DFT results

[HSE12s] Pt₃TeSSe₄ in No. 156, Te_Se (q = 0) defect (site 4 of 4), calculated in a cell of 36 atoms: density of states within about 0.4 eV of the Fermi level = 0.166 states/eV per atom
[PBEsol] SrRh₂Sn₂ in No. 129, V_Rh (q = 0) defect (5-fold site), calculated in a cell of 30 atoms: density of states within about 0.4 eV of the Fermi level = 0.557 states/eV per atom
[r2SCAN] Ge₁₁Si in No. 5: lattice constant a = 5.650 Å, lattice constant b = 16.94 Å, lattice constant c = 5.653 Å
[LDA] Cs₄O₅At in No. 79, F_O defect (site 2 of 2), 1/15 substitution: density of states within about 0.4 eV of the Fermi level = 0.233 states/eV per atom
[LDA] hexagonal URe₂: density of states within about 0.4 eV of the Fermi level = 1.756 states/eV per atom
[BLYP] BaSrSi (100) in No. 62, d_slab = 16.8 Å: ionization potential = 1.64 eV
[HSE06] Rb3Lu2ScPo6 in C2/m: bulk modulus = 27 GPa
[r2SCAN] IrCoGe4 in P4/mmm, (101) surface, 13.3 Å film: density of states within about 0.2 eV of the Fermi level = 0.441 states/eV per atom
[HISS+SOC] ZrOTe in P4/nmm: calculated smallest direct gap = 1.547 eV, hole mass (harmonic mean over directions) = 0.365 m_e
[rev-vdW-DF2] Ag₂SnSTe₂ (100) in No. 36, d_slab = 6.6 Å: electron affinity = 4.42 eV
[r2SCAN] La₂Pd₂Te (100) in No. 127, d_slab = 3.9 Å (remark: doubtful: it includes the strain energy of another functional's geometry): surface energy = 0.95 J/m²
[PBEsol+DMFT] TiAl₇ in No. 225, V_Ti (q = 0) defect, calculated in a cell of 32 atoms: largest lasting moment of a d shell in the paramagnet = 0.191 μB, largest instantaneous moment of a d shell = 1.692 μB
[rVV10] TiSn4S2Se8 in P3m1, P substituting for S (site 2 of 2), 1 in 6: substitution energy = 1.65 eV
[PET-OMat-S (machine-learned potential)] LaPd₄Sn₂ (101) in No. 140, d_slab = 14.6 Å: surface energy = 1.00 J/m²
[PBEsol] Sc₅ZrAu₄ (101) in No. 123, d_slab = 9.8 Å: density of states within about 0.2 eV of the Fermi level = 1.163 states/eV per atom
[PBEsol] SrCaMg in No. 2: density of states within about 0.4 eV of the Fermi level = 1.126 states/eV per atom